Crystal  Symmetry  Method  Remark  Formation energy [eV per atom]
C24H15F6O8BiS8  P-1  rVV10  -  -0.49
Mn4NiAl5  P4/mmm  AM05  doubtful: it includes the strain energy of another functional's geometry  -0.30
CrSe  Cmcm  r²SCAN  -  -0.70
Sn3S2SeTe3  R3  rev-vdW-DF2  -  -0.21
CBrAs  R3m  r2SCAN+rVV10  -  0.96
Sr4Au3Sb  I4/mmm  GGA-PBEsol  -  -0.77
Y4Ir7Pb6  Im-3m  PET-OMAD-S (machine-learned potential)  -  -0.30
TaCo2  I4/mmm  GGA-PBEsol  -  -0.09